Computed values

CaMg2Ag4 (I4/mmm) by DFT-PBEsol → B0 65 GPa
Mg2 Pb1 S4 Sn1 (P2/m, #10) by DFT (LDA) (remark: doubtful: it includes the strain energy of another functional's geometry) → E_f -1.01 eV/atom